Computed values

compound  space group  functional  remark  energy of mixing from RbNaCdTe2 and KNaCdTe2 in the I-4m2 structure [meV/atom]
ordered K0.5Rb0.5NaCdTe2  C222  B1WC  doubtful: it includes the strain energy of another functional's geometry  0.366